First-principles data

* NiSi [Pmmn], +1.5% biaxial strain in the (001) plane: PET-OMat-S (machine-learned potential) strain energy 4.705 meV/atom, average in-plane stress (tensile positive) 4.219 GPa